r2SCAN run on TlMo3O8 in P-3m1 finished: largest site-resolved magnetic moment = 1.38 Bohr magnetons, saturation magnetic polarisation Js = 0.00 T, lowest energy among non-FM spin configurations, referenced to FM = -61 meV per magnetic atom
r2SCAN+rVV10 run on KMnNi3As3 in No. 63 finished: largest site-resolved magnetic moment = 4.10 Bohr magnetons, saturation magnetic polarisation Js = 0.00 T, absolute value of the spin polarization at EF = 0.0 %, lowest energy among non-FM spin configurations, referenced to FM = -22 meV per magnetic atom
r2SCAN+rVV10 run on Li2Mn(OH)6 in P1 (remark: the magnetic order is undecided) finished: largest site-resolved magnetic moment = 2.55 Bohr magnetons, saturation magnetic polarisation Js = 0.34 T
r2SCAN+U run on Fe2V4O13 (iron tetrapolyvanadate) in No. 2 finished: largest site-resolved magnetic moment = 3.86 Bohr magnetons, saturation magnetic polarisation Js = 0.00 T, lowest energy among non-FM spin configurations, referenced to FM = -9 meV per magnetic atom